DFT results

Crystal; Space group; System; Method; Remark; Direct multiphonon-emission cross section for conduction-band electron capture at 300 K, q = 0 [cm²]
diamond cubic Si; No. 227; substitutional Sn dopant paired with the N interstitial, spin-polarized, total moment 1 μB at charge state 0 and 0 μB at charge state -1, not the lowest-energy structure but a metastable one at charge state 0; r2SCAN + one-dimensional multiphonon theory with HSE06 coupling; such values missed their lab check badly, and real capture can be far faster; 3.1e-15